First-principles data

PBE gives GeSiO4 (P21) (on the lattice of SnSiO4) (remark: doubtful) an orientationally averaged effective hole mass (harmonic average) of 3.422 m_0.
PBE+D3 gives Mg2PI (R3m) (remark: doubtful) an orientationally averaged effective hole mass (harmonic average) of 0.438 m_0.
PBE gives Sn3PtS8 (No. 166) an orientationally averaged effective hole mass (harmonic average) of 1.549 m_0, a GH of 26.49 GPa, an isotropic Young's modulus in the Voigt–Reuss–Hill (VRH) scheme of 65.14 GPa, an elastic stiffness c11 of 73.71 GPa and an elastic stiffness c12 of 20.73 GPa.
PBEsol predicts that ScTlS2 (No. 194) (+3.6% shear, axes [0001] and [1-100]) has an orientationally averaged effective hole mass (harmonic average) of 0.304 m_0, an energy relative to the unstrained structure of 2.697 meV/atom and a σ_shear of 1.068 GPa.
MS2 gives Cs2AlGaS4 (No. 5) (under biaxial strain of +2.4% in the (001) plane) (remark: doubtful) an orientationally averaged effective hole mass (harmonic average) of 2.564 m_0.
PBEsol gives YAlInN3 (P3m1) an orientationally averaged effective hole mass (harmonic average) of 0.711 m_0, a GH of 93.93 GPa, an isotropic Young's modulus in the Voigt–Reuss–Hill (VRH) scheme of 242.1 GPa, an elastic stiffness c11 of 330.4 GPa and an elastic stiffness c12 of 142.1 GPa.
PBE+U predicts that HfZrO4 (Pmma) has an orientationally averaged effective hole mass (harmonic average) of 2.622 m_0.
r2SCAN gives LaYAl2O6 (I-42m) (-4.5% uniaxial strain along [001]) (remark: doubtful) an orientationally averaged effective hole mass (harmonic average) of 1.817 m_0.